Relaxed structures from a DFT study of an ordered alloy with Ca on 1 of 8 Al sites in AlN (P63mc); wurtzite structure, neutral Al7CaN8 cell of symmetry Cm, in shear on (10-10) along [-12-10]

They can include metastable forms, forms that only their symmetry keeps from distorting, and reference structures, such as a clean host or a free molecule. Many lattices were held, and may come from another functional.

The crystal with its guest (Al7CaN8, net moment 1 μB), relaxed in r2SCAN with the lattice free:
{"group": "P3m1", "cell": {"a": 6.368, "c": 5.093}, "sites": [["Al", "1a", 0, 0, 0.5051], ["Al", "3d", 0.0076, 0.5038, 0.5005], ["Al", "3d", 0.1664, 0.3327, 0.0002], ["Ca", "1c", "2/3", "1/3", 0.0152], ["N", "1a", 0, 0, 0.1235], ["N", "1c", "2/3", "1/3", 0.5545], ["N", "3d", 0.047, 0.5235, 0.1345], ["N", "3d", 0.1652, 0.3305, 0.6267]]}
